Calculated properties

amorphous SiO2 surface bearing 4.1 OH groups per nm², (3-aminopropyl)triethoxysilane adsorbed, 1.45 nm² cell by optB88-vdW//r2SCAN+rVV10 (remark: not checked against measurements; one patch of a glass that a learned potential made; the slab has a lower form) → adsorption energy for molecular (undissociated) adsorption, negative if favourable -2.03 eV
clean Mo(110), MoO2Cl2 adsorbed on a full inhibitor layer of phenol (bound by phenol → C6H5O* + ½ H2; 2.6 per nm²), less one molecule per cell,, 1.54 nm² cell by optB88-vdW//r2SCAN+rVV10 (remark: not checked against measurements) → adsorption energy for molecular (undissociated) adsorption, negative if favourable -4.66 eV
amorphous Si3N4 with 4.3×10¹⁴ cm⁻² NH2 and 4.3×10¹⁴ cm⁻² NH, (benzene)(1,3-cyclohexadiene)ruthenium adsorbed, 1.16 nm² cell by optB88-vdW//r2SCAN+rVV10 (remark: not checked against measurements; one patch of a glass that a learned potential made; the slab has a lower form) → adsorption energy for molecular (undissociated) adsorption, negative if favourable -1.04 eV
amorphous WO3 with 4.1 OH per nm² (a model of tungsten's native oxide), MoO2Cl2 adsorbed on a full inhibitor layer of bis(dimethylamino)dimethylsilane (bound by SiMe2(NMe2)2 + 2 H* → SiC4H13N* + C2H7N; 2.0 per nm²), 1.46 nm² cell by rev-vdW-DF2//r2SCAN+rVV10 (remark: not checked against measurements; one patch of a glass that a learned potential made; other bonds change too) → adsorption energy for molecular (undissociated) adsorption, negative if favourable -0.72 eV
clean Cu(111), bis(ethylcyclopentadienyl)ruthenium adsorbed on a full inhibitor layer of acetylacetone (enol) (bound by Hacac → C5H7O2* + ½ H2; 2.7 per nm²), 1.48 nm² cell by r2SCAN+rVV10 (remark: not checked against measurements) → adsorption energy for molecular (undissociated) adsorption, negative if favourable -0.71 eV
bare Ru(0001), tricarbonyl(1,3-cyclohexadiene)ruthenium adsorbed on a full inhibitor layer of (dimethylamino)trimethylsilane (bound by SiMe3(NMe2) → SiC5H14N* + ½ H2; 1.9 per nm²), less one molecule per cell,, 1.57 nm² cell by rev-vdW-DF2//r2SCAN+rVV10 (remark: not checked against measurements; the inhibitors move aside, over an unknown barrier) → adsorption energy for molecular (undissociated) adsorption, negative if favourable -3.35 eV
amorphous MoO3 surface bearing 4.1 OH groups per square nanometer, a model of the native oxide on Mo metal, H2 adsorbed, 1.46 nm² cell by r2SCAN+rVV10 (remark: not checked against measurements; one patch of a glass that a learned potential made) → adsorption energy for molecular (undissociated) adsorption, negative if favourable -0.12 eV
clean W(110), tetrakis(tert-butoxo)hafnium adsorbed on a full inhibitor layer of (dimethylamino)trimethylsilane (bound by SiMe3(NMe2) → SiC5H14N* + ½ H2; 2.0 per nm²), less one molecule per cell,, 1.48 nm² cell by r2SCAN+rVV10 (remark: not checked against measurements) → adsorption energy for molecular (undissociated) adsorption, negative if favourable -1.33 eV
clean C54-TiSi2(001) surface, MoO2Cl2 adsorbed on a full inhibitor layer of trimethoxy(propyl)silane (bound by Si(nPr)(OMe)3 → SiC5H13O2* + CH3O*; 1.3 per nm²), less one molecule per cell,, 1.57 nm² cell by optB88-vdW//r2SCAN+rVV10 (remark: not checked against measurements; the slab has a lower form) → adsorption energy for molecular (undissociated) adsorption, negative if favourable -4.73 eV
amorphous Al2O3 surface bearing 7.2 OH groups per nm², bis(tert-butylimido)bis(dimethylamido)molybdenum adsorbed on a full inhibitor layer of (dimethylamino)trimethylsilane (bound by SiMe3(NMe2) + H* → SiC3H9* + C2H7N; 2.7 per nm²), 1.11 nm² cell by HSE06-D3(BJ)//r2SCAN+rVV10 (remark: not checked against measurements; crowded by its periodic images; one patch of a glass that a learned potential made; the slab has a lower form) → adsorption energy for molecular (undissociated) adsorption, negative if favourable -1.00 eV
amorphous HfO2 surface bearing 6.7 OH groups per nm², HfI4 adsorbed on a full inhibitor layer of ethanol (bound by EtOH + OH* → C2H5O* + H2O; 5.9 per nm²), less one molecule per cell,, 1.19 nm² cell by rev-vdW-DF2//r2SCAN+rVV10 (remark: not checked against measurements; one patch of a glass that a learned potential made) → adsorption energy for molecular (undissociated) adsorption, negative if favourable -0.68 eV
TiN(111) with θ(O) = 1 at the next N sites and θ(H) = 1/3 on top of the O, aniline adsorbed, 0.93 nm² cell by rev-vdW-DF2//r2SCAN+rVV10 (remark: not checked against measurements) → adsorption energy for molecular (undissociated) adsorption, negative if favourable -0.86 eV
amorphous TiO2 surface bearing 4.1 OH groups per nm², HfCl4 adsorbed on a full inhibitor layer of butylphosphonic acid (bound by BuPO3H2 + OH* → PC4H10O3* + H2O; 3.4 per nm²), 1.46 nm² cell by r2SCAN+rVV10 (remark: not checked against measurements; one patch of a glass that a learned potential made) → adsorption energy for molecular (undissociated) adsorption, negative if favourable -1.61 eV
AlN(0001) surface terminated by NH2 on three quarters of the top Al and by NH3 on the remaining quarter, (benzene)(1,3-cyclohexadiene)ruthenium adsorbed, 1.00 nm² cell by optB88-vdW//r2SCAN+rVV10 (remark: not checked against measurements; the polar slab has an unscreened field) → adsorption energy for molecular (undissociated) adsorption, negative if favourable -0.75 eV
clean Pt(111), bis(tert-butylimido)bis(dimethylamido)molybdenum adsorbed, 1.07 nm² cell by rev-vdW-DF2//r2SCAN+rVV10 (remark: this method missed its lab check on desorption; its electronic state is in doubt) → adsorption energy for molecular (undissociated) adsorption, negative if favourable -2.96 eV
m-ZrO2(-111) hydroxylated with 4.5 bridging OH nm⁻², MoO2Cl2 adsorbed on a full inhibitor layer of acetylacetone (enol) (bound by Hacac + OH* → C5H7O2* + H2O; 3.0 per nm²), less one molecule per cell,, 1.33 nm² cell by rev-vdW-DF2//r2SCAN+rVV10 (remark: not checked against measurements; the reference layer relaxed to a lower form) → adsorption energy for molecular (undissociated) adsorption, negative if favourable -1.08 eV
bare Si(100), with buckled dimers (p(2×2)), SiHCl3 adsorbed, 1.18 nm² cell by rev-vdW-DF2//r2SCAN+rVV10 (remark: this method missed its lab check on desorption) → adsorption energy for molecular (undissociated) adsorption, negative if favourable -0.43 eV